First-principles data

P63mc ZnO containing 2.6×10²¹ cm⁻³ of P_Zn substitutional defects (6.25% of Zn sites), neutral-dopant supercell, cell held at the pristine r2SCAN lattice, mirror-only site symmetry, spin-orbit coupling omitted / LAK on r2SCAN geometries (remark: not checked against measurements; one dopant per cell can't show mixed charge states) / free-electron density normalized to the dopant density (n/N_dop): 1